Calculated properties

At the N12 level, In₆Cu₄IrCo (space group No. 12) (remark: doubtful: it includes the strain energy of another functional's geometry) shows a formation energy referenced to the P3̄m1 phases of CoCu₂In₃ and IrCu₂In₃ of 0.334 meV atom⁻¹.